{"formula": "gaseous Rh(SiH3)(CO)", "case": "name: carbonyl(silyl)rhodium", "xc": "binary-encounter-Bethe (BEB) theory on Hartree-Fock orbitals with an ωB97M-V threshold", "remark": "not checked against measurements; Hartree-Fock's electronic state may differ from DFT's", "total electron-impact ionization cross section at 10 eV [Å²]": 0.324, "total electron-impact ionization cross section at 12 eV [Å²]": 0.982, "total electron-impact ionization cross section at 15 eV [Å²]": 2.60, "total electron-impact ionization cross section at 20 eV [Å²]": 5.26, "total electron-impact ionization cross section at 30 eV [Å²]": 9.19, "total electron-impact ionization cross section at 50 eV [Å²]": 12.2}
{"formula": "gaseous OsOCl2", "case": "name: dichlorooxoosmium", "xc": "binary-encounter-Bethe (BEB) theory on Hartree-Fock orbitals with an ωB97M-V threshold", "remark": "not checked against measurements; Hartree-Fock's electronic state may differ from DFT's", "total electron-impact ionization cross section at 10 eV [Å²]": 0.0764, "total electron-impact ionization cross section at 12 eV [Å²]": 0.366, "total electron-impact ionization cross section at 15 eV [Å²]": 1.25, "total electron-impact ionization cross section at 20 eV [Å²]": 3.81, "total electron-impact ionization cross section at 30 eV [Å²]": 7.57, "total electron-impact ionization cross section at 50 eV [Å²]": 10.8}
{"formula": "gaseous Al(CF3)Cl", "case": "name: chloro(trifluoromethyl)aluminium", "xc": "binary-encounter-Bethe (BEB) theory on Hartree-Fock orbitals with an ωB97M-V threshold", "remark": "not checked against measurements", "total electron-impact ionization cross section at 10 eV [Å²]": 0.148, "total electron-impact ionization cross section at 12 eV [Å²]": 0.388, "total electron-impact ionization cross section at 15 eV [Å²]": 1.05, "total electron-impact ionization cross section at 20 eV [Å²]": 2.71, "total electron-impact ionization cross section at 30 eV [Å²]": 5.69, "total electron-impact ionization cross section at 50 eV [Å²]": 8.58}
{"formula": "gaseous MoOCl(OH)", "case": "name: chloro(hydroxo)oxomolybdenum", "xc": "binary-encounter-Bethe (BEB) theory on Hartree-Fock orbitals with an ωB97M-V threshold", "remark": "not checked against measurements; Hartree-Fock's electronic state may differ from DFT's", "total electron-impact ionization cross section at 10 eV [Å²]": 0.0553, "total electron-impact ionization cross section at 12 eV [Å²]": 0.204, "total electron-impact ionization cross section at 15 eV [Å²]": 0.989, "total electron-impact ionization cross section at 20 eV [Å²]": 3.14, "total electron-impact ionization cross section at 30 eV [Å²]": 6.30, "total electron-impact ionization cross section at 50 eV [Å²]": 9.08}